Computed values

## MgTi3Pt4 [R-3m], on the lattice of MgTi3Co4
GGA-PBEsol results
electronic density of states near the Fermi level (within about 0.2 eV): 0.705 states/eV per atom

## VCoGe<sub>2</sub> [P4/nmm], +1% equibiaxial strain in (001)
r²SCAN+SOC results
electronic density of states near the Fermi level (within about 0.2 eV): 0.709 states/eV per atom

## CuNiS<sub>2</sub> [P6<sub>3</sub>/mmc]
WC results
electronic density of states near the Fermi level (within about 0.2 eV): 0.604 states/eV per atom

## La3SnN2 [I4/mmm]
AM05 results
electronic density of states near the Fermi level (within about 0.2 eV): 0.560 states/eV per atom

## NbMoMgC [P-3m1]
HSE results
electronic density of states near the Fermi level (within about 0.2 eV): 0.486 states/eV per atom

## HfZrSeTe<sub>5</sub> [Pm]
r²SCAN+D3(BJ) results
electronic density of states near the Fermi level (within about 0.2 eV): 0.229 states/eV per atom

## In2Pb [Fm-3m]
GGA-PBEsol results
remark: doubtful
electronic density of states near the Fermi level (within about 0.2 eV): 0.269 states/eV per atom

## CV<sub>2</sub> [P-3m1], [0001] axis strained uniaxially by -2.4%
HISS results
electronic density of states near the Fermi level (within about 0.2 eV): 0.253 states/eV per atom
average Fermi velocity: 3.461 10⁵ m/s
strain energy: 10.15 meV/atom
uniaxial tensile stress (negative in compression): -13.22 GPa

## Y<sub>2</sub>Re<sub>2</sub>CSi<sub>2</sub> [C2/m]
LAK results
electronic density of states near the Fermi level (within about 0.2 eV): 0.517 states/eV per atom

## SmRhP [I4<sub>1</sub>md], fixed LaRhP cell
HSE results
electronic density of states near the Fermi level (within about 0.2 eV): 0.518 states/eV per atom
spin polarisation in the vicinity of the Fermi level: 22.13 %
largest atomic spin magnetic moment: 5.213 μ_B

## ZrTiZnGa [I-4m2]
AM05 results
electronic density of states near the Fermi level (within about 0.2 eV): 0.820 states/eV per atom
average Fermi velocity: 3.096 10⁵ m/s

## Ni2AuZn [I4/mmm], -2.25% biaxial strain in the (001) plane, other dimensions held
TPSS results
remark: doubtful: the average over energy may be far from the value at the Fermi level itself, and can even change the other way
electronic density of states near the Fermi level (within about 0.2 eV): 0.830 states/eV per atom

## BAl3N2As2 [Cmm2]
GGA-PBEsol results
electronic density of states near the Fermi level (within about 0.2 eV): 0.236 states/eV per atom

## C11b MoGe<sub>2</sub>, [110] axis strained uniaxially by -0.8%
GGA-PBEsol results
electronic density of states near the Fermi level (within about 0.2 eV): 0.240 states/eV per atom
average Fermi velocity: 4.014 10⁵ m/s
strain energy: 1.178 meV/atom
uniaxial tensile stress (negative in compression): -3.047 GPa

## V2CrFe [Fm-3m]
GGA-PBEsol results
electronic density of states near the Fermi level (within about 0.2 eV): 0.503 states/eV per atom
Voigt–Reuss–Hill shear modulus: 117.5 GPa
isotropic Young's modulus in the Voigt–Reuss–Hill (VRH) scheme: 305.6 GPa
C<sub>11</sub>: 507.8 GPa
C<sub>12</sub>: 128.2 GPa
C<sub>44</sub>: 84.40 GPa

## Ti4Mn3Pd [P4/mmm], -0.8% uniaxial strain along [110]
r²SCAN results
remark: doubtful
electronic density of states near the Fermi level (within about 0.2 eV): 0.699 states/eV per atom
spin polarisation in the vicinity of the Fermi level: -52.92 %
largest atomic spin magnetic moment: 2.366 μ_B
strain energy: 0.532 meV/atom
uniaxial tensile stress (negative in compression): -1.502 GPa

## Ti<sub>3</sub>HfO [Pm-3m]
GGA-PBEsol results
electronic density of states near the Fermi level (within about 0.2 eV): 0.781 states/eV per atom
Voigt–Reuss–Hill shear modulus: 80.65 GPa
isotropic Young's modulus in the Voigt–Reuss–Hill (VRH) scheme: 206.4 GPa
C<sub>11</sub>: 235.2 GPa
C<sub>12</sub>: 116.5 GPa
C<sub>44</sub>: 99.05 GPa

## Ti3Cu2Ga3 [P-62m]
GGA-PBEsol results
electronic density of states near the Fermi level (within about 0.2 eV): 0.769 states/eV per atom

## Ge3TeSSe4 [P3m1, #156], lattice fixed to that of Pt3TeSSe4
rev-vdW-DF2 results
electronic density of states near the Fermi level (within about 0.2 eV): 0.501 states/eV per atom

## TiNi3 [Pmmn]
DFT-LDA results
electronic density of states near the Fermi level (within about 0.2 eV): 0.499 states/eV per atom

## Hf<sub>2</sub>VIn [P4/mmm]
HSE results
electronic density of states near the Fermi level (within about 0.2 eV): 0.568 states/eV per atom
average Fermi velocity: 5.254 10⁵ m/s

## ScPdCu<sub>3</sub>Ni [R3m], +0.5% equibiaxial strain in (0001)
GGA-PBEsol results
electronic density of states near the Fermi level (within about 0.2 eV): 0.436 states/eV per atom
strain energy: 0.536 meV/atom
mean in-plane stress σ<sub>∥</sub> (positive = tensile): 1.361 GPa

## face-centered cubic W
DFT-LDA results
electronic density of states near the Fermi level (within about 0.2 eV): 1.218 states/eV per atom
average Fermi velocity: 5.188 10⁵ m/s

## CoPt<sub>3</sub>GeSi<sub>3</sub> [Pm], -2.4% biaxial strain parallel to (010), zero out-of-plane strain
r²SCAN results
electronic density of states near the Fermi level (within about 0.2 eV): 0.242 states/eV per atom
mean in-plane stress σ<sub>∥</sub> (positive = tensile): -11.61 GPa

## SrAgAs [P-6m2]
r²SCAN results
electronic density of states near the Fermi level (within about 0.2 eV): 0.117 states/eV per atom
Voigt–Reuss–Hill shear modulus: 30.27 GPa
isotropic Young's modulus in the Voigt–Reuss–Hill (VRH) scheme: 76.70 GPa
C<sub>11</sub>: 124.8 GPa
C<sub>12</sub>: 52.54 GPa
C<sub>13</sub>: 17.52 GPa

## Fe<sub>5</sub>Co<sub>2</sub>Pt [R3m], fixed Fe<sub>5</sub>Co<sub>2</sub>Ni cell
HSE results
electronic density of states near the Fermi level (within about 0.2 eV): 0.306 states/eV per atom
spin polarisation in the vicinity of the Fermi level: -25.55 %
largest atomic spin magnetic moment: 3.304 μ_B

## LiYbAg2Sb2 [P-3m1], +3% biaxial strain in the (0001) plane, other dimensions held
GGA-PBEsol results
remark: doubtful: the average over energy may be far from the value at the Fermi level itself, and can even change the other way
electronic density of states near the Fermi level (within about 0.2 eV): 1.190 states/eV per atom

## Pt<sub>4</sub>Zr<sub>4</sub>CN [C2/m]
HSE results
electronic density of states near the Fermi level (within about 0.2 eV): 0.520 states/eV per atom

## VRhCoIr [Pmmm], +1.6% biaxial strain parallel to (001), zero out-of-plane strain
r²SCAN results
electronic density of states near the Fermi level (within about 0.2 eV): 0.579 states/eV per atom
average Fermi velocity: 4.187 10⁵ m/s
mean in-plane stress σ<sub>∥</sub> (positive = tensile): 10.07 GPa

## Hf<sub>4</sub>Mo<sub>3</sub> [R-3m], fixed Nb<sub>4</sub>Mo<sub>3</sub> cell
r²SCAN results
electronic density of states near the Fermi level (within about 0.2 eV): 1.163 states/eV per atom
Voigt–Reuss–Hill shear modulus: 50.00 GPa
isotropic Young's modulus in the Voigt–Reuss–Hill (VRH) scheme: 139.4 GPa
C<sub>11</sub>: 295.9 GPa
C<sub>12</sub>: 202.1 GPa
C<sub>13</sub>: 183.3 GPa

## ZrS [P4/nmm], +1.5% equibiaxial strain in (110)
DFT-LDA results
electronic density of states near the Fermi level (within about 0.2 eV): 0.739 states/eV per atom
average Fermi velocity: 4.330 10⁵ m/s

## BaIrSn [P4/nmm], fixed BaIrGe cell
SCAN results
electronic density of states near the Fermi level (within about 0.2 eV): 0.730 states/eV per atom